Q: What does r²SCAN+rVV10 give for LiC5H3O4N2·H2O [P1]?
A: The average net Bader charge per Li atom is 0.90 e, the average net Bader charge per C atom is 1.15 e, the average net Bader charge per O atom is -1.29 e, the average net Bader charge per N atom is -1.34 e and the average net Bader charge per H atom is 0.49 e.

Task: estimate the r²SCAN+rVV10 result for Ba4Sb2SiS11 [Cmc21].
Answer: electron density-of-states effective mass 2.2 m_0, effective DOS Nc (T = 300 K) 8.4e+19 cm^-3, gap to the next-higher conduction band 0.00 eV, effective mass of holes 1.9 m_0, density-of-states mass md* for holes 1.7 m_0 and NV (300 K) 5.5e+19 cm^-3

Q: What does r²SCAN+rVV10 give for K2La2USe6 [C2/m]?
A: The absolute value of eQV_zz/h at the lanthanum nucleus is 28.3 MHz and the highest-frequency La NQR line is 6.06 MHz.

Task: estimate the r²SCAN+U result for brannerite-type manganese metavanadate.
Answer: elastic stiffness constant C46 0.9 GPa

Task: estimate the r2SCAN result for intermetallic TbCuAl [No. 189].
Answer: DOS at the Fermi level 0.62 per eV per atom

Q: What does r2SCAN give for intermetallic BaMgAl [No. 62]?
A: The ωp is 2.85 eV, the r.m.s. Fermi speed is 3.12 ×10⁵ m/s, the figure of merit ρ0λ is 21.1 ×10⁻¹⁶ Ω m², the smallest intraband plasma frequency is 2.61 eV, the maximum Drude plasma frequency is 2.97 eV and the product of bulk resistivity and mean free path (ρ0λ) along the optimal axis is 18.6 ×10⁻¹⁶ Ω m².

Task: estimate the r2SCAN result for Ra2LuPoO6 [Fm-3m].
Answer: real part of the dielectric function at 633 nm 4.1 and ε2 at 633 nm 2.9

Task: estimate the r²SCAN+rVV10 result for Mg₂GeBr₆ [No. 162].
Answer: computed Eg 3.46 eV